clean Ta(110), surface Ta atom (bonded to 10 Ta, and to Ru of the adsorbate; level with the adsorbate-free surface's top heavy atom; one of 2 alike) beside the adsorbed product of the step RuCp2 → Ru(C5H5)* + C5H5*, coverage 0.81 per nm²
functional: r2SCAN+rVV10
remark: the product may have lower forms
Ta-Ta bond length (min): 2.74 Å
maximum Ta–Ta bond length: 3.52 Å
Ta(surface)-Ru(adsorbate) bond distance: 2.46 Å